First-principles data

| Compound | Symmetry | System | Method | net spin moment [μ_B/atom] |
|---|---|---|---|---|
| rhombohedral Fe$_7$Nb$_4$Ti$_2$ | R$\bar{3}$m | - | DFT (PBE) | 0.66 |
| orthorhombic ordered CoGe$_{0.5}$Si$_{0.5}$ | Pmn2$_1$ | - | DFT (PBE) | 0.16 |
| monoclinic Ni$_5$Fe$_2$ | C2/m | +4.5% biaxial strain in the (001) plane, other dimensions held | DFT (PBE) | 1.26 |
| rhombohedral HfTi$_2$BaO$_6$ | R32 | at 6 GPa | rSCAN | 0.18 |